Calculated properties

CsPbTlBr6 (space group P312, trigonal), (11-20) surface plane, slab thickness = 7.5 Å / PBEsol+D3(BJ) / CBM depth below vacuum: 4.7 eV
hafnium germanate (HfGeO4) (space group P-42_1m, tetragonal), (100) surface plane, slab thickness = 4.6 Å / HSE06 / CBM depth below vacuum: 4.3 eV
Cs4RhO4 (space group I4/m, tetragonal), (100) surface plane, slab thickness = 8.6 Å / WC (remark: not the ground state) / CBM depth below vacuum: 0.8 eV
YAgS2, (001)-cut slab, around 12 Å in thickness, indices relative to the ordered structure's axes, outermost S exchanged for Se / r2SCAN / CBM depth below vacuum: 3.7 eV
Hg3ZrSe2Br6 (space group P21/c), (001) surface, 20.3 Å film / HSEsol / CBM depth below vacuum: 4.4 eV
Cs2SeF4Cl2 (space group I4/m, tetragonal), (101) surface plane, slab thickness = 17.4 Å / MGGAC / CBM depth below vacuum: 3.0 eV
GaAlS2Se (space group Cm, monoclinic), (010) surface plane, slab thickness = 5.6 Å / r2SCAN (remark: doubtful: the cells may differ in a second way, such as a distortion that only some of them made, so their differences needn't come from the stated change) / CBM depth below vacuum: 3.9 eV
Rb4SSe (space group P4/mmm), (101) surface, 18.0 Å film / PBEsol / CBM depth below vacuum: 1.2 eV
YScCu2O4 (space group P-3m1, trigonal), (11-20) surface plane, slab thickness = 6.7 Å / optPBE-vdW / CBM depth below vacuum: 2.4 eV
As2Se3 (space group P-3m1), sheet, 3 layers / rVV10 / CBM depth below vacuum: 5.0 eV
Pt3TeS4Se, neutral Te-on-Se antisite in a sheet, 36-atom cell / HSE06 (remark: doubtful) / CBM depth below vacuum: 3.7 eV
BeZn4S3Te2 (space group R3m, rhombohedral), (11-20) surface plane, slab thickness = 3.9 Å / PBEsol / CBM depth below vacuum: 3.0 eV
GdTiO3 (space group Pnma, orthorhombic), (100) surface plane, slab thickness = 8.4 Å / r2SCAN (remark: doubtful) / CBM depth below vacuum: 3.2 eV
BiSb3Te6 (space group Pm), sheet, 2 layers / rev-vdW-DF2 / CBM depth below vacuum: 4.6 eV
HCdOF, (010) film, about 11 Å thick (on the ordered crystal's own axes), with Cl for the outermost F / mTASK / CBM depth below vacuum: 3.5 eV
barium oxide (BaO) (space group P6_3/mmc, hexagonal), (10-10) surface plane, slab thickness = 11.7 Å / HSEsol / CBM depth below vacuum: 0.9 eV [experimental value: BaO (Fm-3m): electron affinity 1.3 eV]